near-interface O vacancy in SiO2/Si(001), 0.0 Å into the Si from interface 1, total charge 0, reaction: Si-Si + HF → Si-F + H-Si by hybrid DFT (HSE06) (remark: one path at one site in one model; an end point may not be fully relaxed; the reactants have a lower arrangement; not checked against measurements) => relative energy of the initial state (zero: separated neutral site and HF gas molecule) 0.12 eV
a regular In-O bond near the interface of amorphous HfO2 on amorphous In3GaZn2O8, 2.3 Å into the amorphous In3GaZn2O8 from interface 1, total charge 0, reaction: among the atoms of In-O + HF, a step that breaks O-H and forms O-H by hybrid DFT (HSE06) (remark: one path at one site in one model; not checked against measurements) => relative energy of the initial state (zero: separated neutral site and HF gas molecule) -0.10 eV, energy of the reaction-path end point relative to the neutral site and HF at infinite separation 0.33 eV
an O vacancy near the interface of amorphous SiO2 on amorphous InGaZnO4, 5.9 Å into the amorphous SiO2 from interface 2, total charge 0, reaction: Si-Si + HF → Si-F + H-Si by DFT (r2SCAN) (remark: one path at one site in one model; may include a change elsewhere in the stack; the reactants have a lower arrangement; not checked against measurements) => relative energy of the initial state (zero: separated neutral site and HF gas molecule) -0.26 eV
normally bonded Si-Si pair near the interface between SiO2 and the (001) face of Si0.75Ge0.25 constrained to the Si in-plane lattice parameter, 1.6 Å into the Si0.75Ge0.25 from interface 1, total charge 0, reaction: Si-Si + HF → Si-F + H-Si by r2SCAN+rVV10 (remark: one path at one site in one model; not checked against measurements) => relative energy of the initial state (zero: separated neutral site and HF gas molecule) -0.49 eV, TS energy referenced to the separated reactants, neutral site and gas-phase HF 1.45 eV
ordinary Si–Si bond in the vicinity of the Si(001)/Si4O5N2 interface, 1.0 Å into the Si from interface 1, total charge 0, reaction: Si-Si + HF → Si-F + H-Si by r2SCAN+rVV10 (remark: one path at one site in one model; not checked against measurements) => relative energy of the initial state (zero: separated neutral site and HF gas molecule) -0.41 eV, TS energy referenced to the separated reactants, neutral site and gas-phase HF 0.91 eV, energy of the reaction-path end point relative to the neutral site and HF at infinite separation -0.95 eV
regular Ga–O bond near the interface between amorphous In3GaZn2O8 and amorphous Al2O3 on top of it, 0.4 Å into the amorphous Al2O3 from interface 1, total charge 0, reaction: Ga-O + HF → Ga-F + H-O by r2SCAN+rVV10 (remark: one path at one site in one model; not checked against measurements) => relative energy of the initial state (zero: separated neutral site and HF gas molecule) -0.23 eV, TS energy referenced to the separated reactants, neutral site and gas-phase HF 0.01 eV
regular Hf–O bond near the interface between amorphous InGa3Zn2O8 and amorphous HfO2 on top of it, 1.6 Å into the amorphous HfO2 from interface 2, total charge 0, reaction: Hf-O + HF → Hf-F + H-O by hybrid DFT (HSE06) (remark: one path at one site in one model; the start was held apart, and is no minimum; not checked against measurements) => relative energy of the initial state (zero: separated neutral site and HF gas molecule) 0.93 eV
a regular Si-O bond near the interface of nitrided SiO2 on 4H-SiC(11-20), 0.7 Å into the amorphous SiO2 from interface 1, total charge 0, reaction: Si-O + HF → Si-F + H-O by hybrid DFT (HSE06) (remark: one path at one site in one model; an end point may not be fully relaxed; not checked against measurements) => relative energy of the initial state (zero: separated neutral site and HF gas molecule) 0.17 eV, TS energy referenced to the separated reactants, neutral site and gas-phase HF 1.28 eV
regular Ge-Ge bond near the nitrided GeO2/Ge(001) interface, 1.1 Å into the Ge from interface 2, total charge 0, reaction: among the atoms of Ge-Ge + HF, a step that breaks Ge-Ge and F-H and forms Ge-H, Ge-H and Ge-F by DFT (r2SCAN) (remark: one path at one site in one model; not checked against measurements) => relative energy of the initial state (zero: separated neutral site and HF gas molecule) -0.03 eV, energy of the reaction-path end point relative to the neutral site and HF at infinite separation 0.53 eV
a regular Hf-O bond near the interface of amorphous HfO2 on amorphous SiO2, 2.1 Å into the amorphous HfO2 from interface 1, total charge 0, reaction: Hf-O + HF → Hf-F + H-O by RPBE (remark: one path at one site in one model; not checked against measurements) => relative energy of the initial state (zero: separated neutral site and HF gas molecule) 0.63 eV, TS energy referenced to the separated reactants, neutral site and gas-phase HF 1.86 eV, energy of the reaction-path end point relative to the neutral site and HF at infinite separation 1.85 eV
V_O defect in the vicinity of the interface between HfO2/SiO2 and Si0.75Ge0.25(001) coherently strained to Si, 0.3 Å into the Si0.75Ge0.25 from interface 1, the upper (001) face of Si0.75Ge0.25 against SiO2, total charge 0, reaction: Si-Si + HF → Si-F + H-Si by DFT (r2SCAN) (remark: one path at one site in one model; not checked against measurements) => relative energy of the initial state (zero: separated neutral site and HF gas molecule) 0.11 eV, TS energy referenced to the separated reactants, neutral site and gas-phase HF 1.26 eV, energy of the reaction-path end point relative to the neutral site and HF at infinite separation -0.43 eV
a regular Al-O bond near the interface of amorphous Al2O3 on amorphous InGaZnO4, 0.3 Å into the amorphous InGaZnO4 from interface 1, total charge 0, reaction: among the atoms of Al-O + HF, a step that breaks In-O, In-O, In-O, In-O, In-O, O-Al and O-H and forms In-F, In-O, In-O, In-O, In-O, O-Al and O-H by RPBE (remark: one path at one site in one model; may include a change elsewhere in the stack; not checked against measurements) => relative energy of the initial state (zero: separated neutral site and HF gas molecule) 0.06 eV, energy of the reaction-path end point relative to the neutral site and HF at infinite separation 0.31 eV
V_O near the interfaces of a HfO2/SiO2 bilayer on Si(001), 0.7 Å into the amorphous SiO2 from interface 1, the upper (001) face of Si against SiO2, total charge 0, reaction: Si-Si + HF → Si-F + H-Si by DFT (r2SCAN) (remark: one path at one site in one model; an end point may not be fully relaxed; the reactants have a lower arrangement; not checked against measurements) => relative energy of the initial state (zero: separated neutral site and HF gas molecule) -0.27 eV
a regular As-As bond near the interface of Al2O3 on As-terminated In0.5Ga0.5As(001), 1.2 Å into the In0.5Ga0.5As from interface 1, the upper As-terminated (001) face of In0.5Ga0.5As against Al2O3, total charge 0, reaction: among the atoms of As-As + HF, a step that breaks As-As, Al-O and F-H and forms As-As, As-H, Al-F and Al-F by RPBE (remark: one path at one site in one model; an end point may not be fully relaxed; the path dips below its start; not checked against measurements) => relative energy of the initial state (zero: separated neutral site and HF gas molecule) 0.35 eV